C3IN [P21/m], at 3 GPa | r²SCAN+D3(BJ) (remark: without LO-TO splitting) | ω_max(Γ): 2296 cm^-1
MnP-type PdSi [Pnma], -2.4% biaxial strain in the (100) plane | DFT (r2SCAN) (remark: without LO-TO splitting) | ω_max(Γ): 389 cm^-1